Calculated properties

At the MVS level, Pd2 Se6 Te1 (0001) (#162) (4.8 Å thick layer) shows a valence band maximum below the vacuum level of 5.59 eV. According to DFT (r2SCAN), Cd3 Mg1 S3 Se1 (0 1 0) (#8) (4.1 Å thick layer) has a valence band maximum below the vacuum level of 6.37 eV.